Simulation summary

* KCu4Cl7 (Pmn21, no. 31): r2SCAN+U+rVV10 E_f -0.97 eV per atom
* Pt3AgZn4 (Pmmm, no. 47): r²SCAN bare intraband plasma frequency ħω_p 7.15 eV, minimum Drude plasma frequency over polarization directions 5.95 eV, lowest plasmon frequency 17.37 eV, localized surface plasmon resonance quality factor −ε_1/ε_2 at 633 nm 0.76, solar absorptance of an opaque sample 29 %, VLT (10 nm film) 38 %
* LaBi2O4Te (P4/mmm, no. 123): r²SCAN Bi 6p electron count per atom (filled states) 1.5, occupied Bi 6p band center relative to the Fermi level -3.99 eV, O 2p electron count per atom (filled states) 4.9, occupied O 2p band center relative to the Fermi level -2.92 eV, Te 5s electron count per atom (filled states) 1.9, occupied Te 5s band center relative to the Fermi level -10.10 eV
* HoPd2Si (Pnma, no. 62): r²SCAN Ho-5d N(E_F) per eV per Ho atom 0.44, Pd-4d N(E_F) per eV per Pd atom 0.15, Si-3p N(E_F) per eV per Si atom 0.32